At the DFT-r2SCAN level, orthorhombic CdHgSSe (P2221, no. 17) shows a density of 6.401 g/cm³ and a mean distance to the nearest neighbour of 2.588 Å.
At the DFT-r2SCAN level, hexagonal Mo4CuGeC2 (P-6m2, no. 187) shows a density of 8.670 g/cm³, a mean distance to the nearest neighbour of 2.251 Å, a lattice constant a of 3.109 Å, a lattice constant c of 12.45 Å and a mean distance from the Cu site to its 12 nearest neighbours of 2.904 Å.
According to DFT-r2SCAN, orthorhombic SrPbZnSb2 (Cmc21, no. 36) has a density of 6.504 g/cm³, a mean distance to the nearest neighbour of 2.964 Å, a lattice constant a of 4.759 Å, a lattice constant b of 17.50 Å, a lattice constant c of 7.404 Å and a mean distance from the Pb site to its 14 nearest neighbours of 3.540 Å.
According to DFT-PBEsol, tetragonal BaLi2GeS4 (I-4, no. 82) has a density of 2.904 g/cm³ and a mean distance to the nearest neighbour of 2.403 Å. In the lab, BaLi2GeS4 (tetragonal, I-42m) shows a density of 3.303 g/cm³ (X-ray density).
At the DFT-PBEsol level, orthorhombic Ti2ZrPd4Ge2Si2 (Immm, no. 71) shows a density of 7.993 g/cm³, a mean distance to the nearest neighbour of 2.519 Å, a lattice constant a of 3.839 Å, a lattice constant b of 6.819 Å, a lattice constant c of 12.92 Å and a mean distance from the Ti site to its 13 nearest neighbours of 2.871 Å.
According to DFT-HSE06, tetragonal MgHF (I41md, no. 109) has a density of 2.311 g/cm³, a mean distance to the nearest neighbour of 1.962 Å, a lattice constant a of 6.488 Å and a lattice constant c of 6.052 Å.
According to DFT-r2SCAN, rhombohedral Ti2Co3Ag2 (R3m, no. 160) has a density of 8.000 g/cm³, a mean distance to the nearest neighbour of 2.636 Å, a lattice constant a of 2.775 Å, a lattice constant c of 45.58 Å and a mean distance from the Ag site to its 12 nearest neighbours of 2.792 Å.
At the DFT-HSE06 level, orthorhombic Sc2YAlN4 (Cmm2, no. 35) shows a density of 4.665 g/cm³, a mean distance to the nearest neighbour of 2.119 Å, a lattice constant a of 4.529 Å, a lattice constant b of 13.30 Å and a lattice constant c of 9.282 Å.